[DFT-r2SCAN] R3m-phase InGaZnO4 doped on the In site at Re/(Re + In) = 11.1 at.% (1.4×10²¹ Re atoms/cm³), Ga/Zn layer-ordered crystal, periodic neutral dopants, pristine r2SCAN cell, no SOC (remark: not checked against measurements): Re character at the bottom of the conduction band = 2.3 %, Ec(minority spin) − Ec(majority spin) = 0.008 eV